Simulation summary

Task: estimate the GGA-PBEsol result for an N vacancy in a stack of orthorhombic Hf0.5Zr0.5O2 between TiN(111) electrodes (3.5 Å inside the electrode from interface 1, at a site bonded to 6 Ti, 6.3×10¹³ per cm²) (remark: one site in one model; not checked against measurements).
Answer: formation energy at the electrode's Fermi level (against N2 molecules) 2.88 eV